Simulation summary

SiO2(101) (α-cristobalite, 4.9 single silanols/nm²), reaction O-Sn(NMe2)2(OH)* + H2O → O-Sn(NMe2)(OH)2* + HNMe2 (co-reactant's ligand exchange; following O-H* + Sn(NMe2)4 → O-Sn(NMe2)3* + HNMe2 and then O-Sn(NMe2)3* + H2O → O-Sn(NMe2)2(OH)* + HNMe2; the grafted Sn is bonded to one O of the surface), 1.63 nm² cell
functional: transition-state theory on RPBE//r2SCAN+rVV10
remark: r2SCAN+rVV10 missed its lab check on barriers
common logarithm of the rate coefficient in s⁻¹ for reaction from the adsorbed state at T = 300 °C: 6.8
common logarithm of the rate coefficient in s⁻¹ for reaction from the adsorbed state at T = 400 °C: 7.6